compound	symmetry	case	theory	remark	conduction-band effective mass [m_0]
ordered LiMg₀.₅Cd₀.₅N	R3m, rhombohedral	-	LMBJ	-	0.25
In₃P₂Sb	I4̄m2, tetragonal	-	r²SCAN	doubtful: the gap is so narrow that the bands may be inverted	0.03
Pb₂CdSnS₄ (lead cadmium tin sulfide)	R3̄m, rhombohedral	-	r²SCAN	doubtful	0.19
Rb₂AuH (rubidium gold hydride)	R3̄m, rhombohedral	-	PBEsol	doubtful	0.34
ordered In₀.₂₅Ga₀.₅Al₀.₂₅Sb₀.₅As₀.₅	Cm, monoclinic	-	r²SCAN	-	0.05
LaAuSe₂ (lanthanum gold selenide)	Pnnm, orthorhombic	-	r²SCAN	-	0.41
AsBa₂O₃S₃Sc	Fmm2, orthorhombic	-	LMBJ	-	0.69
Al₃AsPSb	Imm2, orthorhombic	-	PBEsol	doubtful	0.33
LuScAu2O6	P2/m	-	rMS-RPBEl	-	3.28
BrI₅LiNa₂Y	P1, triclinic	-	PBEsol	-	1.66
Pb3PtS7Te	R3m	-	r²SCAN	-	0.68
Li5VO5	C2/m	-	vdW-DF-cx	doubtful	1.28
ordered Sc₀.₅In₀.₅N	C2/m, monoclinic	-	mBEEF	doubtful	0.49
As₂SeTh₂	P3̄m1, trigonal	-	r²SCAN	-	0.26
Br₂H₂SSeTl₄	Pm, monoclinic	-	r²SCAN	-	0.32
Ga5BP6	Pmm2	-	HLE17	doubtful	0.41
BePbZn₂S₄ (beryllium lead zinc sulfide)	I4̄2m, tetragonal	-	GLLB-SC	-	0.31
Li2TiTeO6	Fm-3m	-	PBEsol	-	0.44
Mg4BiAsN6	Cm	-	TASK	-	0.42
AgAlS₂SnTe₂	C2, monoclinic	-	BEEF-vdW	doubtful	0.21
ordered Mg₀.₅Cd₀.₅Pb₂SSe₂	Cm, monoclinic	-	HLE17	-	0.28
ordered ZrPtGe₀.₅Sn₀.₅	R3m, rhombohedral	-	PBEsol	-	0.95
O₇S₅Sc₈	C2, monoclinic	-	BEEF-vdW	-	1.01
Pb2AlNbO6	Fm-3m	-	PBEsol	-	0.56
In₂O₃S₃Si₂	P1, triclinic	-	HLE16	doubtful	0.49
ordered Mg₀.₅Cd₀.₅O	I4̄2d, tetragonal	-	r²SCAN	-	0.27
InGa4P5	Imm2	-	LDA	-	0.08
ordered LiMg₀.₅Zn₀.₅As	P4̄m2, tetragonal	1:1 superlattice	r²SCAN	doubtful	0.18
Ba₄PbSe₄Te	I4/m, tetragonal	-	r2SCAN+rVV10	-	0.45
BeBr₂Cl₂Cu₂	Fmm2, orthorhombic	-	PBEsol	-	0.30
At₃Br₅Hg₄	Cm, monoclinic	-	r2SCAN+D3(BJ)	-	0.34
YSi2NbO8	I-4m2	-	PBEsol	doubtful	2.16